BaMgBi2 (#139) | GGA-PBEsol | shear modulus (VRH average) 24.36 GPa | Hill Young's modulus EH 58.94 GPa | C11 74.58 GPa | C12 25.00 GPa | C13 19.05 GPa | C33 42.60 GPa